Simulation summary

Ge(110):H (1 H per top Ge), etch step (*Ge)(*GeH)2GeF + HF(g) → (*GeH)2GeF2 + *GeH (HF breaking the Ge-Ge back bond), 1.36 nm² cell; r²SCAN+rVV10; Ge-F distance at the transition state (a bond that the reaction forms): 2.10 Å; Ge-H distance at the transition state (a bond that the reaction forms): 2.02 Å; fluorine–hydrogen separation in the transition state for the bond that breaks: 1.02 angstrom; TS bond distance of the Ge–Ge bond cleaved in the reaction: 3.24 angstrom